Calculated properties

Sr11(CN2)2N6 (P42/mnm) by r2SCAN meta-GGA -> d_NN(C–N) 1.23 Å, d_NN(Sr–N) 2.45 Å
NbTl2SCl5 (I4mm) by r2SCAN+rVV10 -> d_NN(Nb–S) 2.20 Å, d_NN(Nb–Cl) 2.40 Å, d_NN(Tl–Cl) 3.40 Å
ZrSc4P5 (Immm) by r2SCAN meta-GGA -> d_NN(Sc–P) 2.64 Å, d_NN(Zr–P) 2.65 Å
CaMnSnBr6 (P-31c) by r2SCAN+U+rVV10 -> d_NN(Mn–Br) 2.70 Å, d_NN(Ca–Br) 2.87 Å, d_NN(Sn–Br) 2.98 Å
CuNiSb4 (P21/c) by r2SCAN meta-GGA -> d_NN(Ni–Sb) 2.56 Å, d_NN(Cu–Sb) 2.65 Å
TiMn2Fe (F-43m) by r2SCAN meta-GGA -> d_NN(Mn–Mn) 2.57 Å, d_NN(Ti–Fe) 2.57 Å, d_NN(Ti–Mn) 2.57 Å
Au2Y5Te2 (Cmce) by r2SCAN+rVV10 -> d_NN(Y–Au) 2.97 Å, d_NN(Y–Te) 3.17 Å
Ga2RhY2 (C2/m) by r2SCAN meta-GGA -> d_NN(Rh–Ga) 2.46 Å, d_NN(Ga–Ga) 2.60 Å, d_NN(Y–Ga) 2.99 Å
C9H18N2O4 (P21) by r2SCAN+rVV10 -> d_NN(H–O) 1.00 Å, d_NN(H–N) 1.02 Å, d_NN(C–H) 1.09 Å, d_NN(C–O) 1.23 Å
Sn4Rh2La3 (C2/m) by r2SCAN meta-GGA -> d_NN(Rh–Sn) 2.64 Å, d_NN(La–Rh) 3.09 Å, d_NN(La–Sn) 3.31 Å
PtV8Nb3 (R3m) by r2SCAN meta-GGA -> d_NN(V–V) 2.46 Å, d_NN(Nb–V) 2.90 Å, d_NN(V–Pt) 2.90 Å
Sc4SiAsSe2 (P2/m) by r2SCAN meta-GGA -> d_NN(Sc–Si) 2.66 Å, d_NN(Sc–As) 2.70 Å, d_NN(Sc–Se) 2.78 Å
Ce3LaK4S8 (R-3m) by r2SCAN+rVV10 -> d_NN(Ce–S) 2.88 Å, d_NN(La–S) 2.90 Å, d_NN(K–S) 3.21 Å
NpCaNa2Se4 (P2/m) by r2SCAN+rVV10 -> d_NN(Np–Se) 2.79 Å, d_NN(Ca–Se) 2.93 Å, d_NN(Na–Se) 2.95 Å
Pd3Sr2Ge2 (C2/m) by r2SCAN meta-GGA -> d_NN(Pd–Ge) 2.47 Å, d_NN(Sr–Ge) 3.19 Å
OsHfGe (P-62m) by r2SCAN meta-GGA -> d_NN(Os–Ge) 2.51 Å, d_NN(Hf–Ge) 2.76 Å
In3Pd12Sc (P4/mmm) by r2SCAN meta-GGA -> d_NN(Pd–Pd) 2.80 Å, d_NN(Sc–Pd) 2.80 Å, d_NN(Pd–In) 2.82 Å
Pd4HfSc3 (R-3m) by r2SCAN meta-GGA -> d_NN(Hf–Pd) 2.75 Å, d_NN(Sc–Pd) 2.80 Å
Rb3Br2Cl (Immm) by r2SCAN+rVV10 -> d_NN(Rb–Cl) 3.29 Å, d_NN(Rb–Br) 3.38 Å
Rb3UPu2Se6 (C2/m) by r2SCAN+rVV10 -> d_NN(U–Se) 2.94 Å, d_NN(Pu–Se) 2.95 Å, d_NN(Rb–Se) 3.43 Å
GaAuV (P21/m) by r2SCAN meta-GGA -> d_NN(Au–Ga) 2.63 Å, d_NN(V–Ga) 2.69 Å
Hf2Lu2O7 (C2/m) by r2SCAN meta-GGA -> d_NN(Hf–O) 1.93 Å, d_NN(Lu–O) 2.15 Å
La5S7 (C2/m) by r2SCAN+rVV10 -> d_NN(La–S) 2.81 Å
RuCoMn2 (P4/mmm) by r2SCAN meta-GGA -> d_NN(Mn–Co) 2.48 Å, d_NN(Mn–Ru) 2.59 Å
PaYCa2Sb4 (P2/m) by r2SCAN+rVV10 -> d_NN(Pa–Sb) 3.03 Å, d_NN(Y–Sb) 3.10 Å, d_NN(Ca–Sb) 3.16 Å
ErYO4H2 (Pm) by r2SCAN meta-GGA -> d_NN(O–H) 0.96 Å, d_NN(Er–O) 2.24 Å, d_NN(Y–O) 2.26 Å
BiNbZr2 (P4/mmm) by r2SCAN meta-GGA -> d_NN(Zr–Nb) 3.04 Å, d_NN(Zr–Bi) 3.10 Å
LuNi4Au (F-43m) by r2SCAN meta-GGA -> d_NN(Ni–Ni) 2.41 Å, d_NN(Lu–Ni) 2.84 Å, d_NN(Ni–Au) 2.84 Å
In2PdRh2Sc5 (P4/mbm) by r2SCAN meta-GGA -> d_NN(Sc–Rh) 2.59 Å, d_NN(Sc–Pd) 2.85 Å, d_NN(Rh–In) 3.01 Å
AlSr2 (I4/mmm) by r2SCAN meta-GGA -> d_NN(Sr–Al) 3.42 Å
GaCu3La2Ge4 (P-4m2) by r2SCAN meta-GGA -> d_NN(Cu–Ge) 2.41 Å, d_NN(Ga–Ge) 2.57 Å, d_NN(La–Ge) 3.24 Å
Th2RuIr3Si4 (P-4m2) by r2SCAN meta-GGA -> d_NN(Ir–Si) 2.43 Å, d_NN(Ru–Si) 2.43 Å, d_NN(Th–Si) 3.19 Å